According to r²SCAN, tetragonal CoPt$_{8}$ [I4/mmm, #139] has a formation energy of -0.08 eV per atom.
At the r²SCAN level, the (10-10) hexagonal LiSn$_{4}$ surface [P-6m2, #187] shows a surface energy of 0.34 J/m².
At the r²SCAN level, monoclinic Be$_{2}$GeO$_{4}$ [Pc, #7] shows a mean linear thermal expansion at 300 K in the full quasi-harmonic approximation by r2SCAN of 4.1 10⁻⁶/K and a share of the positive part of the expansion at 300 K that modes with a negative Grüneisen parameter cancel, by r2SCAN of 0.00 %.
At the r2SCAN+rVV10 level, Na2Pt3Sb2O12 [P-1] shows a bulk modulus of 80 GPa.